Calculated properties

PBEsol on r2SCAN geometries predicts that the O recoil in IGZO (InGaZnO₄) (layered Ga/Zn-ordered phase, axes b < a < c, first shell 2 Ga and 2 Zn, N = 182, 0 K, initial velocity along [0.73 1 0.09], 38° from the nearest neighbour bond, O atom 3.2 Å along the track at 0.5 Å impact parameter, one trajectory, recoil energy 15.7 eV) (remark: not checked against measurements) has a stored defect energy after relaxation of 5.12 eV.